DFT results

Within HSE12, rhombohedral YGaCO (space group R3̄m) is found to have an effective mass of electrons of 0.51 mₑ. Within DFT-r2SCAN, YLiO2 (space group R-3m) is found to have an effective mass of electrons of 0.53 mₑ. Within DFT-PBEsol, PNSe (space group P32) is found to have an effective mass of electrons of 0.97 mₑ. Within DFT-r2SCAN, RbMgInBr6 (space group P312) is found to have an effective mass of electrons of 0.68 mₑ. rhombohedral FrKI₂ (francium potassium iodide) (space group R3̄m) was studied in DFT (LDA), where its effective mass of electrons equals 0.31 mₑ. tetragonal ordered BeSn₀.₅Ge₀.₅As₂ (space group I4̄) was studied in WC (remark: doubtful), where its effective mass of electrons equals 0.30 mₑ. Within DFT-r2SCAN, rhombohedral InAgSSe (space group R3̄m) is found to have an effective mass of electrons of 0.12 mₑ. monoclinic Ga₂B₂As₂PSb (space group P2) was studied in DFT-HSE06, where its effective mass of electrons equals 0.23 mₑ.